ordered Si0.5Ge0.5 [I-4m2, tetragonal] by DFT-PBEsol => mean atomic volume 16.7 Å3/atom